DFT results

[harmonic transition-state theory on optB88-vdW//rev-vdW-DF2] the reaction AlH(CH3)2* → AlH(CH3)* + CH3* on Al/Cu-terminated θ-CuAl2(101) (remark: the same calculation in rev-vdW-DF2 missed its lab check on barriers; it probably has a faster way to split): base-10 logarithm of the forward reaction rate constant in s⁻¹ at 200 °C = 8.8, base-10 logarithm of the forward reaction rate constant in s⁻¹ at 300 °C = 9.4, base-10 logarithm of the forward reaction rate constant in s⁻¹ at 400 °C = 9.8, log10 k_b (s⁻¹ per site, unit coverages) at 300 °C = 9.2, base-10 logarithm of the reactive sticking coefficient at 300 °C = 0.0